crystal; space group; case; functional; adsorption energy of COOH by a learned potential, on a structure that it relaxed and DFT didn't [eV]; adsorption energy of HCOO by a learned potential, on a structure that it relaxed and DFT didn't [eV]; adsorption energy of COOH less that of HCOO by a learned potential, on a structure that it relaxed and DFT didn't [eV]
MnFe4Si3; Cmcm; (001) surface, slab: large; learned potential, on a structure that it relaxed and DFT didn't; -1.17; -2.03; 0.861